| formula | symmetry | case | method | remark | midgap formation energy [eV] |
|---|---|---|---|---|---|
| GeS2O6 | P2_1/c | substitutional Dy impurity at the Ge site, defect formation energy minimized over growth conditions | r2SCAN with HSE06 band edges | further charges may be stable | 2.99 |
| AlN | Fm-3m | Be on Al's site, in the growth that favours it most | r2SCAN with HSE06 band edges | further charges may be stable | 0.34 |
| Ag2Cd3P10 | R3m | Ge on P's site, site 3a at 0 0 0.53, in the growth that favours it most | r2SCAN with HSE06 band edges | - | 0.76 |
| K2ThSeS2 | C2/m | interstitial H, in the growth that favours it most | r2SCAN+rVV10 with HSE06 band edges | - | 1.60 |
| HgAg2GeS4 | Pc | Hg-on-Ag antisite, 2a (0.23, 0.32, 0.75), allowed μ_i giving the lowest defect ΔH_f | r2SCAN with HSE06 band edges | - | -0.06 |
| InSbS3 | Pnma | interstitial S, defect formation energy minimized over growth conditions | r2SCAN+rVV10 with HSE06 band edges | further charges may be stable | 1.15 |
| 1T-SnSe2 | P-3m1 | interstitial Se, in the growth that favours it most | r2SCAN+rVV10 with HSE06 band edges | - | 1.06 |
| CaGeSiO5 | C2/c | substitutional Li impurity at the Ca site, defect formation energy minimized over growth conditions | r2SCAN with HSE06 band edges | further charges may be stable | 0.31 |
| Al4GeO8 | C2/m | substitutional Cl impurity at the O site, 4i site at (0.44, 0, 0.08), under the growth conditions most favorable for the defect | r2SCAN with HSE06 band edges | - | 2.00 |
| Ca4SiN4 | P2_1/c | substitutional Li impurity at the Ca site, Wyckoff site 4e at 0.35, 0.65, 0.23, growth conditions giving the lowest defect formation energy | r2SCAN with HSE06 band edges | - | 1.36 |
| CdBeSi2P4 | I-4 | substitutional In impurity at the Cd site, defect formation energy minimized over growth conditions | r2SCAN with HSE06 band edges | - | -0.16 |
| ordered Cd0.2Zn0.8O | I-4m2 | Cd-on-Zn antisite, Wyckoff site 4e at 0, 0, 0.39, growth conditions giving the lowest defect formation energy | r2SCAN with HSE06 band edges | - | 0.39 |